First-principles data

Within BEEF-vdW on rev-vdW-DF2 geometries, an ordered monolayer of the phosphonic acid C11H23O3P (R-PO(OH)2 → RPO3H* + ½ H2, R = undec-10-enyl) on adsorbate-free Ag(111) surface (4.63 molecules per square nanometre, with 1 in the computational cell) (remark: not checked against measurements) is found to have a reaction energy per molecule (from the uncoated surface and the gas, negative if favourable) of -1.23 eV and a work function of the uncoated surface of 4.65 eV.

An ordered monolayer of the carboxylic acid C3H6O2 (R-COOH → RCOO* + ½ H2, R = ethyl) on bare Al(111) (4.15 molecules per nm², 2 per cell) was studied in BEEF-vdW on rev-vdW-DF2 geometries (remark: not checked against measurements; a thicker slab binds a little more weakly), where its reaction energy per molecule (from the uncoated surface and the gas, negative if favourable) equals -1.77 eV.